DFT results

| Compound | Symmetry | Case | Functional | Result |
|---|---|---|---|---|
| Rh5Co | P-3m1 | +0.5% biaxial strain in the (0001) plane | BEEF-vdW | DOS within ~0.2 eV of E_F 1.313 states/eV per atom; spin polarization near the Fermi level -8.55 %; maximum local spin moment 1.746 μB |
| ZrNb₃Co | No. 160 | - | revTPSS | DOS within ~0.2 eV of E_F 0.994 states/eV per atom |
| FeAu | No. 123 | - | GGA-PBEsol | formation energy per atom 0.17 eV atom⁻¹ |
| Sr₂Rh₄NiP₃ | No. 115 | - | GGA-PBEsol | volume per atom 16.4 Å^3/atom |
| Ti3WCu2 | P4/mmm | - | WC | DOS within ~0.2 eV of E_F 1.178 states/eV per atom |
| CrGaB₂O₆ | No. 148 | under uniaxial strain of +2.25% in the [0001] direction | PBEsol+DMFT | largest persistent d-electron local moment in the paramagnet 2.967 μB; maximum instantaneous local moment of a d shell 3.095 μB |
| InAl₂NAs₂ | No. 156 | with the lattice vectors of InGa₂NAs₂ | r²SCAN | calculated energy band gap 0.00 eV |
| Pb3Mg2S5 | I4/mmm | - | MACE-MPA-0 (machine-learned potential) | lowest optical phonon frequency at Γ (imaginary shown as negative) -140.1 cm⁻¹ |
| Zr₃Fe₂Cu | No. 123 | - | MACE-MPA-0 (machine-learned potential) | K_0 119 GPa |
| Sn₃Hg₃Se₅Te | No. 99 | - | PET-OMAD-S (machine-learned potential) | volume per atom 25.3 Å^3/atom |
| NbRh₅ | No. 65 | -2.4% isotropic strain within the (010) plane | r²SCAN | unit-cell parameter a 3.761 Å; cell parameter along the b axis 11.79 Å; c-axis lattice parameter 3.773 Å; density 12.06 g/cm3; average nearest-neighbor distance 2.664 Å; distance from niobium to the closest atom in its first coordination shell 2.664 Å |
| K₂SiBr₆ | No. 87 | - | PET-OMat-S+D3(BJ) (machine-learned potential) | formation energy per atom -1.45 eV atom⁻¹ |